ZnThN₂ (Pmmn) by PBEsol -> bulk modulus B0 109 GPa
Cu₃AuSn₄Sb₄ (P4̄3m) by PBEsol -> bulk modulus B0 75 GPa
Cd₂YPO₆ (R3̄) by PBEsol -> bulk modulus B0 187 GPa
CaYSb (P4/nmm) by PBEsol -> bulk modulus B0 48 GPa
B₅N₃P₂ (Cm) by PET-OMAD-S (machine-learned potential) -> bulk modulus B0 141 GPa
BaZn₂O₃ (Immm) by PBEsol -> bulk modulus B0 126 GPa
LaRhGa₆ (P4/mmm) by PBEsol -> bulk modulus B0 94 GPa
SnPbTe₂ (P4/mmm) by PET-OMAD-S (machine-learned potential) -> bulk modulus B0 43 GPa
Sc₂Pt₂BiSb (P4̄m2) by PBEsol -> bulk modulus B0 118 GPa
Sc₂Y₃AlN₆ (Cmmm) by PBEsol -> bulk modulus B0 186 GPa
Gd₂Si₂O₇ (C2/m) by rigid-ion Morse (force field) -> bulk modulus B0 115 GPa
MgZn₂S₂Se (I4̄m2) by PBEsol -> bulk modulus B0 67 GPa
Y₂Ag₄GaSi₃ (Amm2) by MACE-MPA-0 (machine-learned potential) -> bulk modulus B0 88 GPa
SrB₂HfO₆ (R3̄c) by SevenNet-l3i5 (machine-learned potential) -> bulk modulus B0 101 GPa
ordered Cd₀.₂₅Zn₀.₇₅S₀.₅Se₀.₅ (R3m) by PBEsol -> bulk modulus B0 65 GPa
BaMgAl₃ (I4̄m2) by SevenNet-l3i5 (machine-learned potential) -> bulk modulus B0 42 GPa
VWTiRu (F4̄3m) by PBEsol -> bulk modulus B0 245 GPa
Nb₅Ni (P4/mmm) by HSE06 -> bulk modulus B0 187 GPa
MnWPt₁₀ (C2/m) by PBEsol (remark: not the ground state) -> bulk modulus B0 277 GPa
Sc₂Co₄BCSi₂ (Amm2) by HISS -> bulk modulus B0 220 GPa
LuZr₄ (I4/m) by HSE06 -> bulk modulus B0 76 GPa
WRuNi₂ (P4/mmm) by HISS -> bulk modulus B0 312 GPa
Cs4SSe (R-3m) by PBEsol -> bulk modulus B0 15 GPa
Sc₂TiN₂ (Immm) by PBEsol -> bulk modulus B0 167 GPa